compound	symmetry	functional	result
ZrIrPt2	P4/mmm, #123	r²SCAN	4d orbital population per Zr atom (occupied states) 3.0; EF-referenced center of mass of the occupied Zr 4d partial DOS -3.65 eV; 5d orbital population per Ir atom (occupied states) 8.0; EF-referenced center of mass of the occupied Ir 5d partial DOS -2.87 eV; 5d orbital population per Pt atom (occupied states) 8.9; EF-referenced center of mass of the occupied Pt 5d partial DOS -3.89 eV
SrLa2H8	Immm, #71	r2SCAN shifted to the HSE06 gap	refractive index n along [100] at λ = 589 nm 2.65; refractive index nb at 589 nm 2.61; refractive index at 589 nm for light polarized along c 2.51
Mn2Si2O7	C2/m, #12	HSE	calculated band gap 3.47 eV
Sr2Mg6Zn	C2/m, #12	r²SCAN	electric field gradient (EFG) Vzz at strontium nuclei -1.24 ×10²¹ V/m²; Sr-site field-gradient asymmetry parameter 0.67; abs(CQ) for Sr 9.15 MHz; frequency of the uppermost Sr NQR line 1.47 MHz; electric field gradient (EFG) Vzz at zinc nuclei -2.48 ×10²¹ V/m²; Zn-site field-gradient asymmetry parameter 0.10
Hf2GaSb3	P-4m2, #115	r²SCAN	imaginary part of the interband dielectric function at 3 eV 19; imaginary part of the interband dielectric function at 5 eV 16
Ca2ScPt7As3	I-4m2, #119	r²SCAN	perceptual lightness L* 79; CIELAB a* -1; CIE 1976 b* coordinate 6; CIELAB chroma 6
Hf2TaRh5	Pbam, #55	r²SCAN	imaginary part of the interband dielectric function at 3 eV 18; imaginary part of the interband dielectric function at 5 eV 16
C20H16Cl2O4	P-1, #2	r2SCAN+rVV10	electron effective mass along a 2.2 m₀; conduction-band effective mass 11° off the ac-plane normal 24 m₀